clean (111) surface of rhodium, Cl atom (bonded to 3 Rh of the surface) of reacted AlCl3 (split into AlCl2 (on Rh) and Cl (on Rh)), adsorbate coverage of 1.01 per nm²
functional: r²SCAN on r²SCAN+rVV10 geometries
remark: other products may be lower
ground-state partial charge on Cl from Bader analysis: -0.39 e
Cl Bader charge (core-hole state, incl. hole charge): -0.01 e
number of electrons gained by the adsorbate on core-hole formation from Bader analysis, which overestimates the charge transfer: 0.66